Simulation summary

short-circuited W(110)/Pca2_1-Hf0.5Zr0.5O2(001)/W(110) heterostructure, 8 cation planes thick, ordered alloy, bcc W strained to fit the film, abrupt single-domain model, polarization counted from cubic fluorite, with 1/6 O removed for each outermost cation at its top interface, polarized toward the top interface, at the interface that the polarization points away from | r2SCAN+rVV10 (remark: not checked against measurements) | distance from the film's outermost cations to the electrode's first plane: 2.80 Å | buckling of the electrode's first plane: 0.23 Å | Bader charge of the nearer half of the electrode: 3.23 e/nm² | mean Bader charge of the film's outermost O: -1.25 e | greatest height of the film's O beyond its outermost cations: 1.48 Å
P4mm BaTiO3(001) ferroelectric capacitor with SrO-terminated SrRuO3(001) top and bottom electrodes in short circuit, 17 cation planes thick, ending in TiO2, cubic perovskite SrRuO3 strained to fit the film, abrupt single-domain model, with Hf in place of all the outermost cations at its top interface, polarized away from the top interface, at the interface that the polarization points toward | r2SCAN+rVV10 (remark: not checked against measurements) | distance from the film's outermost cations to the electrode's first plane: 1.88 Å | buckling of the electrode's first plane: 0.09 Å | Bader charge of the nearer half of the electrode: 0.85 e/nm² | mean Bader charge of the film's outermost O: -1.31 e | greatest height of the film's O beyond its outermost cations: -0.06 Å